Calculated properties

formula & symmetry & method & remark & result \\
\hline
spinel CoFe2O4 & Fd-3m & PBEsol+DMFT at 600 K with no U on the anions & - & photon energy at which an insulator's DMFT absorption coefficient reaches 5 μm⁻¹ 3.5 eV; α$_{DMFT}$(λ = 633 nm) 0.0 per μm; reflectance at a wavelength of 633 nm from dynamical mean-field theory 10 %; paramagnetic-phase gap from DMFT optics 2.9 eV; solar-weighted absorptance of the 200-nm-thick insulator film from dynamical mean-field theory 3 % \\
SrLaMnSbO$_{6}$ & Pc & PBEsol+DMFT at 600 K with no U on the anions & - & photon energy at which an insulator's DMFT absorption coefficient reaches 5 μm⁻¹ 3.1 eV; α$_{DMFT}$(λ = 633 nm) 0.0 per μm; reflectance at a wavelength of 633 nm from dynamical mean-field theory 15 %; paramagnetic-phase gap from DMFT optics 2.0 eV; solar-weighted absorptance of the 200-nm-thick insulator film from dynamical mean-field theory 9 % \\
schafarzikite (FeSb$_{2}$O$_{4}$) & - & PBEsol+DMFT at 600 K with no U on the anions & - & photon energy at which an insulator's DMFT absorption coefficient reaches 5 μm⁻¹ 2.7 eV; α$_{DMFT}$(λ = 633 nm) 1.2 per μm; reflectance at a wavelength of 633 nm from dynamical mean-field theory 18 %; paramagnetic-phase gap from DMFT optics 1.0 eV; solar-weighted absorptance of the 200-nm-thick insulator film from dynamical mean-field theory 23 % \\
NiGeTeO6 & P-31c & r²SCAN+DMFT at 600 K with no U on the anions & - & photon energy at which an insulator's DMFT absorption coefficient reaches 5 μm⁻¹ 3.6 eV; solar-weighted absorptance of a 200 nm layer from dynamical mean-field theory 3 %; α$_{DMFT}$(λ = 633 nm) 0.0 per μm; reflectance at a wavelength of 633 nm from dynamical mean-field theory 12 %; paramagnetic-phase gap from DMFT optics 2.5 eV \\
Rb$_{2}$V$_{3}$O$_{8}$ & P4bm & r²SCAN+DMFT at 600 K with no U on the anions & - & photon energy at which an insulator's DMFT absorption coefficient reaches 5 μm⁻¹ 1.9 eV; solar-weighted absorptance of the 200-nm-thick insulator film from dynamical mean-field theory 36 %; α$_{DMFT}$(λ = 633 nm) 5.2 per μm; reflectance at a wavelength of 633 nm from dynamical mean-field theory 12 %; paramagnetic-phase gap from DMFT optics 1.2 eV \\
CoMnO3 & R-3 & PBEsol+DMFT at 600 K with no U on the anions & - & photon energy at which an insulator's DMFT absorption coefficient reaches 5 μm⁻¹ 1.7 eV; α$_{DMFT}$(λ = 5000 nm) 0.0 per μm; reflectance at a wavelength of 5000 nm from dynamical mean-field theory 21 %; calculated paramagnetic-state gap in the dynamical mean-field theory calculation of optical properties 1.6 eV; solar-weighted absorptance of the 200-nm-thick insulator film from dynamical mean-field theory 50 % \\
La2Fe2Te5 & Cmc21 & r²SCAN+DMFT at 600 K with no U on the anions & with a gap that is probably too wide & photon energy at which an insulator's DMFT absorption coefficient reaches 5 μm⁻¹ 1.2 eV; solar-weighted absorptance of the 200-nm-thick insulator film from dynamical mean-field theory 75 %; α$_{DMFT}$(λ = 633 nm) 13.5 per μm; reflectance at a wavelength of 633 nm from dynamical mean-field theory 34 % \\
NiAs$_{2}$O$_{6}$ & P-31m & r²SCAN+DMFT at 600 K with no U on the anions & - & photon energy at which an insulator's DMFT absorption coefficient reaches 5 μm⁻¹ 4.1 eV; solar-weighted absorptance of the 200-nm-thick insulator film from dynamical mean-field theory 1 %; α$_{DMFT}$(λ = 633 nm) 0.0 per μm; reflectance at a wavelength of 633 nm from dynamical mean-field theory 12 %; calculated paramagnetic-state gap in the dynamical mean-field theory calculation of optical properties 3.0 eV \\
Fe$_{12}$O$_{13}$ & P-1 & PBEsol+DMFT at 600 K with no U on the anions & with a gap that is probably too wide & photon energy at which an insulator's DMFT absorption coefficient reaches 5 μm⁻¹ 3.5 eV; α$_{DMFT}$(λ = 633 nm) 0.1 per μm; reflectance at a wavelength of 633 nm from dynamical mean-field theory 13 %; paramagnetic-phase gap from DMFT optics 1.6 eV; solar-weighted absorptance of a 200 nm layer from dynamical mean-field theory 6.3 % \\
calcite-type vanadium borate & - & r²SCAN+DMFT at 600 K with no U on the anions & - & photon energy at which an insulator's DMFT absorption coefficient reaches 5 μm⁻¹ 3.9 eV; solar-weighted absorptance of a 200 nm layer from dynamical mean-field theory 32 %; α$_{DMFT}$(λ = 633 nm) 0.8 per μm; reflectance at a wavelength of 633 nm from dynamical mean-field theory 11 % \\
SrV$_{4}$O$_{9}$ & P4/n & r²SCAN+DMFT at 600 K with no U on the anions & - & photon energy at which an insulator's DMFT absorption coefficient reaches 5 μm⁻¹ 1.8 eV; solar-weighted absorptance of a 200 nm layer from dynamical mean-field theory 36.7 %; α$_{DMFT}$(λ = 633 nm) 5.6 per μm; reflectance at a wavelength of 633 nm from dynamical mean-field theory 14 %; paramagnetic-phase gap from DMFT optics 1.2 eV \\
CdFe2(AsO4)2(OH)2 & P21/c & PBEsol+DMFT at 600 K with no U on the anions & - & photon energy at which an insulator's DMFT absorption coefficient reaches 5 μm⁻¹ 3.7 eV; α$_{DMFT}$(λ = 633 nm) 0.0 per μm; reflectance at a wavelength of 633 nm from dynamical mean-field theory 10 %; paramagnetic-phase gap from DMFT optics 2.2 eV; solar-weighted absorptance of the 200-nm-thick insulator film from dynamical mean-field theory 3 % \\
LiNbO3-type FeScO3 & R3c & PBEsol+DMFT at 600 K with no U on the anions & - & photon energy at which an insulator's DMFT absorption coefficient reaches 5 μm⁻¹ 3.2 eV; α$_{DMFT}$(λ = 633 nm) 0.0 per μm; reflectance at a wavelength of 633 nm from dynamical mean-field theory 14 %; paramagnetic-phase gap from DMFT optics 2.7 eV; solar-weighted absorptance of a 200 nm layer from dynamical mean-field theory 6 % \\
Fe$_{2}$GeO$_{5}$ & P-1 & PBEsol+DMFT at 600 K with no U on the anions & - & photon energy at which an insulator's DMFT absorption coefficient reaches 5 μm⁻¹ 3.5 eV; α$_{DMFT}$(λ = 633 nm) 0.0 per μm; reflectance at a wavelength of 633 nm from dynamical mean-field theory 11 %; paramagnetic-phase gap from DMFT optics 2.8 eV; solar-weighted absorptance of a 200 nm layer from dynamical mean-field theory 3.1 % \\
LiV$_{2}$O$_{5}$ & Pmn2$_{1}$ & r²SCAN+DMFT at 600 K with no U on the anions & - & photon energy at which an insulator's DMFT absorption coefficient reaches 5 μm⁻¹ 1.0 eV; solar-weighted absorptance of a 200 nm layer from dynamical mean-field theory 52.8 %; α$_{DMFT}$(λ = 633 nm) 3.6 per μm; reflectance at a wavelength of 633 nm from dynamical mean-field theory 13 % \\
iron(II) oxide (FeO) & C2/c & PBEsol+DMFT at 600 K with no U on the anions & - & photon energy at which an insulator's DMFT absorption coefficient reaches 5 μm⁻¹ 3.3 eV; α$_{DMFT}$(λ = 633 nm) 0.3 per μm; reflectance at a wavelength of 633 nm from dynamical mean-field theory 14 %; paramagnetic-phase gap from DMFT optics 1.2 eV; solar-weighted absorptance of the 200-nm-thick insulator film from dynamical mean-field theory 11 % \\